DFT results

With RPBE, we obtain for Zn substituting for B in PbB2GeO6 (space group #148) (1 in 8) a net spin magnetization integrated over the cell of 1 Bohr magnetons and a highest spin moment of any atom of 0.135 Bohr magnetons.